DFT results

With harmonic transition-state theory on r2SCAN+rVV10//rev-vdW-DF2, we obtain for F–P bond scission of PF* to F* + P* over the Co/Si termination of CoSi2(110) (remark: the same calculation in rev-vdW-DF2 missed its lab check on barriers) a log₁₀ of the forward rate constant k_f (s⁻¹) at 200 °C of 8.0, a log₁₀ of the forward rate constant k_f (s⁻¹) at 300 °C of 8.8, a log₁₀ of the forward rate constant k_f (s⁻¹) at 400 °C of 9.3 and a log₁₀(k_−1/s⁻¹), reverse step, per site with θ = 1 for each reacting adsorbate, T = 300 °C of -3.5.
With harmonic transition-state theory on r2SCAN+rVV10//rev-vdW-DF2, we obtain for the reaction AlH2I* → AlHI* + H* on Al-terminated Ni2Al3(10-11) (remark: the same calculation in rev-vdW-DF2 missed its lab check on barriers) a log₁₀ of the forward rate constant k_f (s⁻¹) at 200 °C of 8.4, a log₁₀ of the forward rate constant k_f (s⁻¹) at 300 °C of 9.2, a log₁₀ of the forward rate constant k_f (s⁻¹) at 400 °C of 9.7, a log₁₀(k_−1/s⁻¹), reverse step, per site with θ = 1 for each reacting adsorbate, T = 300 °C of 9.3 and a log₁₀ of the surface reaction probability per collision from the gas phase at 300 °C of 0.0.
With harmonic transition-state theory on r2SCAN+rVV10//rev-vdW-DF2, we obtain for PF_ads → F_ads + P_ads on the (100) surface of rhodium (remark: the same calculation in rev-vdW-DF2 missed its lab check on barriers) a log₁₀ of the forward rate constant k_f (s⁻¹) at 200 °C of -2.9, a log₁₀ of the forward rate constant k_f (s⁻¹) at 300 °C of -0.1, a log₁₀ of the forward rate constant k_f (s⁻¹) at 400 °C of 1.9 and a log₁₀(k_−1/s⁻¹), reverse step, per site with θ = 1 for each reacting adsorbate, T = 300 °C of 2.6.
Calculations on the reaction Ni(dmap)2* → Ni(dmap)* + dmap* on Al/Ni-terminated NiAl(110) precovered with 21.9 Ni per nm² (1.64 nm² cell, dmap: 1-dimethylamino-2-propoxide) with harmonic transition-state theory on r2SCAN+rVV10//rev-vdW-DF2 (remark: the same calculation in rev-vdW-DF2 missed its lab check on clean surfaces' barriers; may include the slab's own magnetism; the program warned about an electronic state; DFT didn't follow the whole path; may be too fast, as any rise to the separated fragments isn't counted) yield a log₁₀ of the forward rate constant k_f (s⁻¹) at 200 °C of 6.3, a log₁₀ of the forward rate constant k_f (s⁻¹) at 300 °C of 7.5, a log₁₀ of the forward rate constant k_f (s⁻¹) at 400 °C of 8.3 and a log₁₀ of the surface reaction probability per collision from the gas phase at 300 °C of 0.0.
Calculations on IrCl3* + Si* → IrCl2* + SiCl* on Ir(111) (7.8 Si/nm² precoverage) (surface cell area 1.03 nm²) with harmonic transition-state theory on r2SCAN+rVV10//rev-vdW-DF2 (remark: the same calculation in rev-vdW-DF2 missed its lab check on clean surfaces' barriers; the surface itself rearranges; a pose with a barely broken bond is lower; an adsorbed state may be short-lived; it may split as it lands; only an estimate, as no saddle converged; may be too fast, as any rise to the separated fragments isn't counted) yield a common logarithm of the rate constant of the forward reaction in s⁻¹ per site, at 200 °C and unit coverages of 12.9, a common logarithm of the rate constant of the forward reaction in s⁻¹ per site, at 300 °C and unit coverages of 12.8 and a common logarithm of the rate constant of the forward reaction in s⁻¹ per site, at 400 °C and unit coverages of 12.8.
Calculations on the reaction AlH3(N(CH3)3)* → AlH3* + N(CH3)3* on Al/Ru-terminated RuAl(110) with harmonic transition-state theory on r2SCAN+rVV10//rev-vdW-DF2 (remark: the same calculation in rev-vdW-DF2 missed its lab check on barriers; it probably has a faster way to split; the slab's lower magnetic state isn't used) yield a log₁₀ of the forward rate constant k_f (s⁻¹) at 200 °C of 6.6, a log₁₀ of the forward rate constant k_f (s⁻¹) at 300 °C of 7.9, a log₁₀ of the forward rate constant k_f (s⁻¹) at 400 °C of 8.8, a log₁₀(k_−1/s⁻¹), reverse step, per site with θ = 1 for each reacting adsorbate, T = 300 °C of 8.3 and a log₁₀ of the surface reaction probability per collision from the gas phase at 300 °C of 0.0.
Calculations on the reaction Zr(CH3O)(MeCp)2(CH2)* → Zr(CH3O)(MeCp)2* + CH2* on Al-terminated D023-ZrAl3(110) with harmonic transition-state theory on rev-vdW-DF2 (remark: this method missed its lab check on barriers; no saddle, and the path may rise further) yield a log₁₀ of the forward rate constant k_f (s⁻¹) at 200 °C of 1.6, a log₁₀ of the forward rate constant k_f (s⁻¹) at 300 °C of 3.6, a log₁₀ of the forward rate constant k_f (s⁻¹) at 400 °C of 5.1 and a log₁₀(k_−1/s⁻¹), reverse step, per site with θ = 1 for each reacting adsorbate, T = 300 °C of 0.7.
Calculations on the reaction Ni(CO)4* → Ni(CO)3* + CO* on Ni-terminated δ-Ni2Si(100) (axes b < a < c) precovered with 13.4 Si per nm² (1.05 nm² cell) with harmonic transition-state theory on optB88-vdW//rev-vdW-DF2 (remark: the same calculation in rev-vdW-DF2 missed its lab check on clean surfaces' barriers; the surface itself rearranges; may be too fast, as any rise to the separated fragments isn't counted) yield a log₁₀ of the forward rate constant k_f (s⁻¹) at 200 °C of 8.3, a log₁₀ of the forward rate constant k_f (s⁻¹) at 300 °C of 9.0 and a log₁₀ of the forward rate constant k_f (s⁻¹) at 400 °C of 9.6.
Calculations on the reaction Ir(CH2CHCH2)(CH2CCH2)* → Ir(CH2CHCH2)* + CH2CCH2* on Si-terminated IrSi(011) (axes b < a < c) precovered with 15.3 Si per nm² (surface cell area 1.57 nm²) with harmonic transition-state theory on RPBE//rev-vdW-DF2 (remark: the surface itself rearranges; the saddle has no imaginary mode on a rigid slab; the layer is metastable; the saddle is mainly another motion than the bond's breaking) yield a log₁₀ of the forward rate constant k_f (s⁻¹) at 200 °C of 4.7, a log₁₀ of the forward rate constant k_f (s⁻¹) at 300 °C of 6.1 and a log₁₀ of the forward rate constant k_f (s⁻¹) at 400 °C of 7.1.
With harmonic transition-state theory on rev-vdW-DF2, we obtain for MoOI3* dissociation to MoOI2* and I* on Mo/Si-terminated t-MoSi2(110) (remark: this method missed its lab check on barriers) a log₁₀ of the forward rate constant k_f (s⁻¹) at 200 °C of 9.2, a log₁₀ of the forward rate constant k_f (s⁻¹) at 300 °C of 9.8, a log₁₀ of the forward rate constant k_f (s⁻¹) at 400 °C of 10.2 and a log₁₀(k_−1/s⁻¹), reverse step, per site with θ = 1 for each reacting adsorbate, T = 300 °C of 11.3.
Calculations on the reaction Ti(CH3)Cl3* + Si* → Ti(CH3)Cl2* + SiCl* on Si/Ti-terminated C54-TiSi2(131) (axes a < b < c) with harmonic transition-state theory on RPBE//rev-vdW-DF2 (remark: the barrier may be too low, as DFT didn't follow the whole path) yield a common logarithm of the rate constant of the forward reaction in s⁻¹ per site, at 200 °C and unit coverages of 5.0, a common logarithm of the rate constant of the forward reaction in s⁻¹ per site, at 300 °C and unit coverages of 6.5, a common logarithm of the rate constant of the forward reaction in s⁻¹ per site, at 400 °C and unit coverages of 7.6 and a log₁₀(k_−1/s⁻¹), reverse step, per site with θ = 1 for each reacting adsorbate, T = 300 °C of 2.6.
Calculations on the reaction Ru(cymene)(chd)* → Ru(cyclo[C(C(CH3)2)CHCHC(CH3)CHCH])(chd)* + H* on Ru(0001) precovered with 7.5 O per nm² (1.59 nm² cell, chd: 1,3-cyclohexadiene, cymene: p-cymene) with harmonic transition-state theory on r2SCAN+rVV10//rev-vdW-DF2 (remark: the same calculation in rev-vdW-DF2 missed its lab check on clean surfaces' barriers; includes a transfer of charge that depends on the cell, and is probably overstated; may be too fast, as any rise to the separated fragments isn't counted) yield a log₁₀ of the forward rate constant k_f (s⁻¹) at 200 °C of 6.5, a log₁₀ of the forward rate constant k_f (s⁻¹) at 300 °C of 7.6 and a log₁₀ of the forward rate constant k_f (s⁻¹) at 400 °C of 8.4.